r2SCAN run on amorphous multicomponent oxide with In, Ga and Zn cations in a mole ratio of 1:4:1, O atom (bonded to 2 In and 2 Ga; 3.42 Å from the defect) at an O vacancy (charge +2; the missing O was bonded to 1 In and 2 Ga; nearest metals In at 2.2 Å, Ga at 2.7 Å, Ga at 2.8 Å, In at 3.3 Å and Ga at 3.5 Å) (remark: not checked against measurements; a learned potential made the glass; without the cell's charged background, about 0.2 eV higher per unit of positive charge; with the core hole its sign may differ) finished: initial-state O 1s core-level binding energy shift relative to the O average in the defect-free film = 0.55 eV, initial-state contribution to the O 1s binding energy shift, referenced to the same atom with no defect present = 0.20 eV
r2SCAN run on amorphous In-Ga oxide (In:Ga = 1:1), O atom (neighbours Ga at 1.83 Å (which has 4 O), Ga at 1.83 Å (4 O), In at 2.11 Å (6 O)), defect-free, quenched sample 1 (remark: not checked against measurements; a learned potential made the glass) finished: initial-state O 1s core-level binding energy shift relative to the O average in the defect-free film = 0.78 eV
r2SCAN run on amorphous multicomponent oxide with In, Ga and Zn cations in a mole ratio of 10:1:1, O atom (bonded to 4 In; 3.74 Å from the defect) at interstitial H (charge -1; as a hydroxyl; nearest metals In at 2.6 Å, Ga at 2.6 Å, Ga at 2.8 Å, In at 2.8 Å and In at 3.1 Å) (remark: not checked against measurements; a learned potential made the glass; it may ionize in a larger cell; metals trap two of the electrons, and in HSE06 such forms are almost never as stable as charge +1; includes a lasting rearrangement of the glass; without the cell's charged background, about 0.2 eV higher per unit of positive charge; with the core hole its sign may differ) finished: initial-state O 1s core-level binding energy shift relative to the O average in the defect-free film = 0.18 eV, initial-state contribution to the O 1s binding energy shift, referenced to the same atom with no defect present = -0.07 eV
r2SCAN run on amorphous In-Ga-Zn oxide (In:Ga:Zn = 2:3:1), O atom (bonded to 2 In and 2 Ga; 2.80 Å from the defect) at an O vacancy (charge +2; the missing O was bonded to 1 In and 2 Ga; nearest metals In at 2.2 Å, Ga at 2.2 Å, Ga at 2.3 Å, In at 3.4 Å and Zn at 3.4 Å) (remark: not checked against measurements; a learned potential made the glass; without the cell's charged background, about 0.2 eV higher per unit of positive charge; with the core hole its sign may differ) finished: initial-state O 1s core-level binding energy shift relative to the O average in the defect-free film = 0.78 eV, initial-state contribution to the O 1s binding energy shift, referenced to the same atom with no defect present = 0.58 eV
r2SCAN run on amorphous In-Zn oxide (In:Zn = 1:1), O atom (bonded to 2 In and 2 Zn; to 3 In and 1 Zn without the defect; 3.79 Å from the defect) at interstitial H (charge +1; as a hydroxyl; nearest metals Zn at 2.2 Å, Zn at 2.4 Å, Zn at 2.5 Å, In at 2.6 Å and In at 2.7 Å) (remark: not checked against measurements; a learned potential made the glass; includes a lasting rearrangement of the glass; without the cell's charged background, about 0.2 eV higher per unit of positive charge; with the core hole its sign may differ) finished: initial-state O 1s core-level binding energy shift relative to the O average in the defect-free film = -0.45 eV, initial-state contribution to the O 1s binding energy shift, referenced to the same atom with no defect present = -0.15 eV
r2SCAN run on non-crystalline In2O3, O atom (bonded to 3 In; 3.48 Å from the defect) at interstitial H (charge -1; as a hydroxyl; nearest metals In at 2.7 Å, In at 2.7 Å, In at 2.8 Å, In at 3.0 Å and In at 3.1 Å) (remark: not checked against measurements; a learned potential made the glass; it may ionize in a larger cell; metals trap two of the electrons, and in HSE06 such forms are almost never as stable as charge +1; without the cell's charged background, about 0.2 eV higher per unit of positive charge; with the core hole its sign may differ) finished: initial-state O 1s core-level binding energy shift relative to the O average in the defect-free film = -0.50 eV, initial-state contribution to the O 1s binding energy shift, referenced to the same atom with no defect present = 0.02 eV
r2SCAN run on amorphous In-Ga-Zn oxide (In:Ga:Zn = 2:1:3), O atom (bonded to 2 In and 2 Zn; 3.00 Å from the defect) at an O vacancy (charge +2; the missing O was bonded to 1 In, 1 Ga and 2 Zn; nearest metals Zn at 2.1 Å, Zn at 2.1 Å, In at 2.4 Å, Ga at 2.6 Å and In at 3.0 Å) (remark: not checked against measurements; a learned potential made the glass; without the cell's charged background, about 0.2 eV higher per unit of positive charge; with the core hole its sign may differ) finished: initial-state O 1s core-level binding energy shift relative to the O average in the defect-free film = -0.02 eV, initial-state contribution to the O 1s binding energy shift, referenced to the same atom with no defect present = 0.30 eV
r2SCAN run on a-InGaZnO4 cooled at a rate of 270 × 10¹² K/s, O atom (bonded to 2 Ga and 1 Zn; to 2 Ga and 2 Zn without the defect; 3.54 Å from the defect) at an O vacancy (charge +2; the missing O was bonded to 1 In and 2 Zn; nearest metals Zn at 2.6 Å, Zn at 2.7 Å, In at 3.1 Å, Zn at 3.5 Å and Ga at 3.6 Å) (remark: not checked against measurements; a learned potential made the glass; includes a lasting rearrangement of the glass; without the cell's charged background, about 0.2 eV higher per unit of positive charge; with the core hole its sign may differ) finished: initial-state O 1s core-level binding energy shift relative to the O average in the defect-free film = 0.07 eV, initial-state contribution to the O 1s binding energy shift, referenced to the same atom with no defect present = 0.05 eV
r2SCAN run on amorphous In-Zn oxide (In:Zn = 5:1), O atom (bonded to 4 In; 2.88 Å from the defect) at an O vacancy holding one H (charge +1; as H on metal; the missing O was bonded to 4 In; nearest metals In at 2.0 Å, In at 2.2 Å, In at 2.8 Å, In at 3.0 Å and In at 3.6 Å) (remark: not checked against measurements; a learned potential made the glass; without the cell's charged background, about 0.2 eV higher per unit of positive charge; with the core hole its sign may differ) finished: initial-state O 1s core-level binding energy shift relative to the O average in the defect-free film = 0.38 eV, initial-state contribution to the O 1s binding energy shift, referenced to the same atom with no defect present = -0.01 eV
r2SCAN run on non-crystalline In-Ga oxide of metal composition In:Ga = 1:5, O atom (bonded to 1 In and 2 Ga; 3.47 Å from the defect) at an O vacancy holding one H (charge +1; as H on metal; the missing O was bonded to 3 Ga; nearest metals Ga at 2.0 Å, Ga at 2.2 Å, Ga at 2.7 Å, Ga at 3.0 Å and Ga at 3.3 Å) (remark: not checked against measurements; a learned potential made the glass; includes a lasting rearrangement of the glass; without the cell's charged background, about 0.2 eV higher per unit of positive charge; with the core hole its sign may differ) finished: initial-state O 1s core-level binding energy shift relative to the O average in the defect-free film = -0.02 eV, initial-state contribution to the O 1s binding energy shift, referenced to the same atom with no defect present = 0.00 eV
r2SCAN run on amorphous multicomponent oxide with In, Ga and Zn cations in a mole ratio of 5:1:6, O atom (bonded to 3 In; 2.80 Å from the defect) at an O vacancy holding one H (charge -1; as H on metal; the missing O was bonded to 2 In and 2 Zn; nearest metals Zn at 1.8 Å, In at 2.0 Å, Zn at 2.3 Å, In at 2.7 Å and In at 3.7 Å) (remark: not checked against measurements; a learned potential made the glass; it may ionize in a larger cell; metals trap two of the electrons, and in HSE06 such forms are almost never as stable as charge +1; without the cell's charged background, about 0.2 eV higher per unit of positive charge; with the core hole its sign may differ) finished: initial-state O 1s core-level binding energy shift relative to the O average in the defect-free film = -0.33 eV, initial-state contribution to the O 1s binding energy shift, referenced to the same atom with no defect present = -0.31 eV
r2SCAN run on non-crystalline Ga-Zn oxide of metal composition Ga:Zn = 5:1, O atom (bonded to 3 Ga; 3.24 Å from the defect) at an O vacancy holding one H (charge -1; as H on metal; the missing O was bonded to 3 Ga; nearest metals Ga at 1.5 Å, Ga at 1.7 Å, Ga at 2.1 Å, Ga at 3.2 Å and Ga at 3.4 Å) (remark: not checked against measurements; a learned potential made the glass; metals trap two of the electrons, and in HSE06 such forms are almost never as stable as charge +1; without the cell's charged background, about 0.2 eV higher per unit of positive charge; with the core hole its sign may differ) finished: initial-state O 1s core-level binding energy shift relative to the O average in the defect-free film = -0.63 eV, initial-state contribution to the O 1s binding energy shift, referenced to the same atom with no defect present = -0.25 eV